Computed values

PET-OMat-S+D3(BJ) (machine-learned potential) gives Bi1 Sb3 Se1 Te5 (Pm) a volume of 31 Å³/atom.
HSE06+D3(BJ) gives Mo1 S4 Zr1 (Pm) a volume of 18 Å³/atom.